DFT results

r2SCAN on HSE06 geometries gives a Re dopant on a Ga site (Re_Ga) in wurtzite GaN (space group P6_3mc, no. 186) (defect charge +2, total spin 1, approximate point group C3v) a total spin population on the Ga atoms of 0.19 electrons, a total spin population on the N atoms of 0.49 electrons and a total spin population on the Re atoms of 1.32 electrons.